Simulation summary

1. silica (SiO2) (space group I4_1/amd): DFT (PBEsol) shear modulus (VRH average) 155.8 GPa, VRH-averaged elastic modulus E 383.2 GPa, C11 497.3 GPa, C12 114.2 GPa, C13 142.7 GPa [lab value: SiO2 (amorphous): shear modulus = 30 GPa (288 K, fibre), Young's modulus = 70 GPa (bulk)]
2. SnGeSi (space group P-3m1): GFN1-xTB (tight binding) volume per atom 26.0 Å^3/atom